When tetragonal CsAgCl3 (space group No. 139) is calculated with r²SCANh, the computed band-gap energy is 0.09 eV.
We ran HSE06+D3 on tetragonal YOI (space group No. 129) and found that its computed band-gap energy is 4.40 eV.
When monoclinic Na2CuN (space group No. 15) is calculated with HSE06, the computed band-gap energy is 1.36 eV.
We ran an optimally tuned hybrid on orthorhombic CaCO3 (space group No. 19) and found that its computed band-gap energy is 9.68 eV.
When orthorhombic Cs2SrF4 (space group No. 55) is calculated with HSE06, the computed band-gap energy is 7.50 eV.
When MnPa2O6 (space group P-3m1) is calculated with r²SCAN+U, the computed band-gap energy is 2.73 eV.
When orthorhombic La2InS4Cl (space group No. 55) is calculated with HSE06, the computed band-gap energy is 2.08 eV.
When orthorhombic Rb2Te3 (space group No. 36) is calculated with HSE06, the computed band-gap energy is 1.12 eV.
We ran HSE06 on cubic Na6O(SO4)2 (space group No. 225) and found that its computed band-gap energy is 4.70 eV.
We ran HSE06 on tetragonal Rb2RaBr4 (space group No. 122) and found that its computed band-gap energy is 5.37 eV.
We ran DD-RSH-CAM with spin-orbit coupling on ZnAl2Sb2Te (space group Imm2) and found that its computed band-gap energy is 1.91 eV.
When rhombohedral Ba2Fe3O7 (space group No. 160) is calculated with r²SCAN+U, the computed band-gap energy is 3.12 eV.
We ran r²SCAN+rVV10 on defect chalcopyrite CdGa2Se4 and found that its computed band-gap energy is 1.96 eV. Measurements on it find a band gap of 2.43 eV (defect chalcopyrite, 298 K).
When triclinic LiCo2GeO5 (space group No. 2) is calculated with r²SCAN+U, the computed band-gap energy is 2.37 eV.
When tetragonal PbTiO3 (space group P4mm) is calculated with HSE06, the computed band-gap energy is 2.93 eV.
We ran HSE06 on cubic KTaBr6 (space group No. 216) and found that its computed band-gap energy is 2.72 eV.